| crystal | symmetry | system | functional | result |
|---|---|---|---|---|
| ordered W₀.₅Mo₀.₅Te₀.₅Se₁.₅ | P1 | under uniaxial strain of +1% in the [001] direction | r2SCAN+rVV10 | mh* (harmonic average over directions) 0.989 m_e; strain energy 1.143 meV/atom; uniaxial stress σ (positive in tension) 1.629 GPa |
| ordered GeS₀.₅Se₀.₅ | - | 2D slab, +4% uniaxial strain along the shortest lattice vector, other dimensions fixed | HSE06 | IP 5.02 eV |